Calculated properties

Compound & Theory & Equilibrium interfacial distance d$_0$ [Å] \\
\hline
Cr (110) on Ca-terminated CaZrO$_3$ (010) & r²SCAN+rVV10 & 2.31 \\